1. H-terminated Si(100)-(2×1) (initially one H per dimer atom) with 0.8 H atoms per nm² replaced by Br, recoil ejection of Br from the surface, topmost Br, bonded to 1 surface Si atom, initial velocity along the outward normal, 1.18 nm² supercell, T = 0 K: RPBE on r²SCAN geometries (remark: the same calculation in r2SCAN missed its lab check on differences between elements' cohesive energies) frozen-atom removal energy (to take neutral Br far away with every atom frozen) 3.36 eV